Computed values

crystal; case; functional; remark; electric quadrupole coupling constant C_Q of the O-17 nucleus [MHz]
amorphous InGaZnO4 of low density (5.24 g/cm³); O atom (bonded to 1 In and 2 Ga at 1.87 to 2.07 Å), defect-free, quenched sample 6; LAK on r²SCAN geometries; "such values missed their lab check; a learned potential made the glass"; 4.45